Calculated properties

At the DFT-HSE06 level, a Ga atom (bonded to 3 O at 1.80 to 1.82 Å and 1 S at 2.25 Å; bonded to the added S; 1.0 Å into the amorphous InGaZnO4 from the interface) at an O vacancy with added S (charge 0; 1.6 Å into the amorphous InGaZnO4 from the interface) in a stack of amorphous Al2O3 on amorphous InGaZnO4 (remark: one small model of the interface) shows a gallium partial atomic charge (IAO scheme, ground state) of 1.00 e.